Simulation summary

crystal; space group; system; functional; remark; surface energy γ [J m-2]
(101)-oriented tetragonal Nb₂B surface; I4/mcm, no. 140; -; r2SCAN; -; 2.82
(043)-oriented pseudobrookite Ga₂TiO₅ surface; -; -; r2SCAN; -; 1.01
NaCo8Al6Bi2; P4/mmm; (001) surface; r2SCAN; -; 0.21
(010)-oriented orthorhombic CaYZn₄ surface; Imm2, no. 44; -; r2SCAN; -; 1.12
Si25C23; P3m1; (10-11) surface; r2SCAN; may be polar; 2.83
(111)-oriented tetragonal Zn₂Be₃Si₅N₁₀ surface; I4̄, no. 82; -; r2SCAN; may be polar; 2.96
(101̄)-oriented monoclinic HfSe₂S surface; P2₁/m, no. 11; -; r2SCAN+rVV10; -; 0.31
(201)-oriented cubic Sr₃LaTi₄O₁₂ surface; Im3̄, no. 204; -; r2SCAN; -; 1.56